Q: What does r2SCAN give for hexagonal AuBa2Ge3 (P-6m2)?
A: The imaginary dielectric function ε_2 (interband only) at 3 eV is 11 and the imaginary dielectric function ε_2 (interband only) at 5 eV is 6.1.

Task: estimate the r²SCAN+U result for trigonal AlMn2Ba2F11 (P3_2).
Answer: magnetic moment 0.00 μ_B/atom

Task: estimate the r2SCAN result for tetragonal IrMn3 (P4/mmm).
Answer: d_NN(Mn–Mn) 2.64 angstrom and shortest Mn–Ir bond length 2.65 angstrom

Q: What does r2SCAN give for cubic AlZn2Mg3 (Fd-3m)?
A: The DOS(E_F) is 0.28 per eV per atom.